Simulation summary

r2SCAN predicts that Co2CrZn2 [I4/mmm, No. 139] has an unscreened Drude plasma frequency ħω_p of 3.67 eV, an unscreened plasma energy (minimum over polarisation directions) of 1.51 eV, a lowest plasmon energy ħω_pl of 14.54 eV, a solar energy absorption of an opaque layer of 43 %, a light transmittance τ_v of a 10 nm layer of 13 % and an energy width ΔE of the hyperbolic window of 0.07 eV.

r2SCAN predicts that Al6AuGaLa2 [P4mm, No. 99] has an unscreened Drude plasma frequency ħω_p of 2.59 eV, an unscreened plasma energy (minimum over polarisation directions) of 2.02 eV, a lowest plasmon energy ħω_pl of 13.47 eV, a plasmonic figure of merit −ε′/ε″ at 633 nm of 0.15, a solar energy absorption of an opaque layer of 38 % and a light transmittance τ_v of a 10 nm layer of 18 %.

r2SCAN predicts that Mo3Ta3W2 [Immm, No. 71] has an unscreened Drude plasma frequency ħω_p of 6.69 eV, an unscreened plasma energy (minimum over polarisation directions) of 5.52 eV, a lowest plasmon energy ħω_pl of 15.26 eV, a plasmonic figure of merit −ε′/ε″ at 633 nm of 0.13, a solar energy absorption of an opaque layer of 36 % and a light transmittance τ_v of a 10 nm layer of 19 %.

r2SCAN predicts that Ir3PdSn4 [P2/m] has an unscreened Drude plasma frequency ħω_p of 5.97 eV, an unscreened plasma energy (minimum over polarisation directions) of 4.48 eV, a lowest plasmon energy ħω_pl of 15.91 eV, a plasmonic figure of merit −ε′/ε″ at 633 nm of 0.45, a solar energy absorption of an opaque layer of 39 % and a light transmittance τ_v of a 10 nm layer of 32 %.

r2SCAN gives Pd7Te [Fm-3m] an unscreened Drude plasma frequency ħω_p of 2.72 eV, a lowest plasmon energy ħω_pl of 20.56 eV, a plasmonic figure of merit −ε′/ε″ at 633 nm of 0.42, a solar energy absorption of an opaque layer of 34 %, a light transmittance τ_v of a 10 nm layer of 20 % and an average interband dielectric loss factor ε″ over the 800–2500 nm band of 55.

r²SCAN+rVV10 predicts that AgNb2S4Se2 [C2/m, No. 12] has an unscreened Drude plasma frequency ħω_p of 2.20 eV, an unscreened plasma energy (minimum over polarisation directions) of 0.69 eV, a lowest plasmon energy ħω_pl of 20.54 eV, a solar energy absorption of an opaque layer of 62 %, a light transmittance τ_v of a 10 nm layer of 42 % and an energy width ΔE of the hyperbolic window of 0.44 eV.

r2SCAN predicts that Ag3MgSr4 [Pmm2, No. 25] has an unscreened Drude plasma frequency ħω_p of 3.76 eV, an unscreened plasma energy (minimum over polarisation directions) of 3.13 eV, a lowest plasmon energy ħω_pl of 4.40 eV, a transparency bandwidth above the plasmon resonance of 0.00 eV, a plasmonic figure of merit −ε′/ε″ at 633 nm of 1.4 and a solar energy absorption of an opaque layer of 29 %.

r2SCAN predicts that Mg2RuAl [P4mm] has an unscreened Drude plasma frequency ħω_p of 4.71 eV, an unscreened plasma energy (minimum over polarisation directions) of 4.55 eV, a lowest plasmon energy ħω_pl of 16.35 eV, a plasmonic figure of merit −ε′/ε″ at 633 nm of 0.04, a solar energy absorption of an opaque layer of 46 % and a light transmittance τ_v of a 10 nm layer of 25 %.